First-principles data

a-SiO2 slab with 4.1 surface OH per nm², reaction O-[C6H15Si]* + HfCp(NMe2)3 → O-Hf(C5H5)(NMe2)2* + [C6H15Si]NMe2 (HfCp(NMe2)3 = (cyclopentadienyl)tris(dimethylamido)hafnium) at a full inhibitor layer of butyl(dimethylamino)dimethylsilane (bound by SiMe2(nBu)(NMe2) + H* → SiC6H15* + C2H7N; 2.1 per nm²), less one molecule per cell,, surface cell area 1.45 nm², p = 10 Pa by transition-state theory on HSE06-D3(BJ)//r2SCAN+rVV10 (remark: not checked against measurements; from a constrained structure, not a true saddle; one patch of a glass that a learned potential made; the slab has a lower form; with estimated vibrations) -> log10 of the rate constant from the adsorbed state in s⁻¹ at 250 °C -7.6
a-Al2O3 slab with 7.2 surface OH per nm², reaction MoCl5 → MoCl4* + Cl* at a full inhibitor layer of butanoic acid (bound by nPrCOOH + OH* → C4H7O2* + H2O; 4.5 per nm²), surface cell area 1.11 nm², p = 10 Pa by transition-state theory on HSE06-D3(BJ)//r2SCAN+rVV10 (remark: not checked against measurements; from a constrained structure, not a true saddle; one patch of a glass that a learned potential made; the slab has a lower form; with estimated vibrations) -> log10 of the rate constant from the adsorbed state in s⁻¹ at 400 °C -13.8
clean (110) surface of tungsten, reaction Hf(OiPr)4 → Hf(OiPr)3* + OiPr* (Hf(OiPr)4 = tetraisopropoxohafnium) at a full inhibitor layer of butanethiol (bound by BuSH → C4H9* + S* + ½ H2; 2.7 per nm²), less one molecule per cell,, surface cell area 1.48 nm², p = 10 Pa by transition-state theory on optB88-vdW//r2SCAN+rVV10 (remark: not checked against measurements; a higher saddle may lie on the way; an unconfirmed saddle; the inhibitors move aside, over an unknown barrier; with estimated vibrations) -> log10 of the rate constant from the adsorbed state in s⁻¹ at 250 °C 4.9
a-Si3N4 slab terminated by NH2 (4.3 nm⁻²) and NH (4.3 nm⁻²), reaction N-H* + Hf(OtBu)4 → N-Hf(OtBu)3* + tBuOH (Hf(OtBu)4 = tetrakis(tert-butoxo)hafnium) at a full inhibitor layer of acetylacetone (enol) (bound by Hacac + NH2* → C5H7O2* + NH3; 3.4 per nm²), surface cell area 1.16 nm², p = 10 Pa by transition-state theory on ωB97M-V//r2SCAN+rVV10 (remark: not checked against measurements; crowded by its periodic images; from a constrained structure, not a true saddle; its edge-sharing tetrahedra may be unusually reactive; one patch of a glass that a learned potential made; other bonds change too; the slab has a lower form; with estimated vibrations) -> log10 of the rate constant from the adsorbed state in s⁻¹ at 250 °C -64.8
clean (111) surface of copper, reaction benzotriazole → C6H5N3* (with its ring open), surface cell area 0.88 nm², p = 10 Pa by transition-state theory on optB88-vdW//r2SCAN+rVV10 (remark: r2SCAN+rVV10 missed its lab check on sticking probabilities; with estimated vibrations) -> log10 of the rate constant from the adsorbed state in s⁻¹ at 250 °C 4.3
a-HfO2 slab with 6.7 surface OH per nm², reaction MoO2Cl2 → MoO2Cl* + Cl* at a full inhibitor layer of (dimethylamino)trimethylsilane (bound by SiMe3(NMe2) + H* → SiC3H9* + C2H7N; 2.5 per nm²), surface cell area 1.19 nm², p = 10 Pa by transition-state theory on optB88-vdW//r2SCAN+rVV10 (remark: not checked against measurements; one patch of a glass that a learned potential made; with estimated vibrations) -> log10 of the rate constant from the adsorbed state in s⁻¹ at 400 °C 3.5
m-ZrO2(-111) hydroxylated with 4.5 bridging OH nm⁻², reaction EtOH → OEt* + H* (by O-H scission; EtOH = ethanol), surface cell area 1.33 nm², p = 10 Pa by transition-state theory on optB88-vdW//r2SCAN+rVV10 (remark: r2SCAN+rVV10 missed its lab check on sticking probabilities; a lower path may exist; includes a rearrangement of the surface; with estimated vibrations) -> log10 of the rate constant from the adsorbed state in s⁻¹ at 250 °C 8.6
clean (0001) surface of ruthenium, reaction HfCp(NMe2)3 → Hf(C5H5)(NMe2)2* + NMe2* (HfCp(NMe2)3 = (cyclopentadienyl)tris(dimethylamido)hafnium) at a full inhibitor layer of methanesulfonic acid (bound by MeSO3H → CH3SO3* + ½ H2; 5.7 per nm²), surface cell area 1.57 nm², p = 10 Pa by transition-state theory on rev-vdW-DF2//r2SCAN+rVV10 (remark: not checked against measurements; a structure isn't fully relaxed; an inhibitor lifts off the surface, over an unknown barrier; from a constrained structure, not a true saddle; includes a rearrangement of the surface; its electronic state is in doubt; the inhibitors move aside, over an unknown barrier; with estimated vibrations) -> log10 of the rate constant from the adsorbed state in s⁻¹ at 250 °C -32.2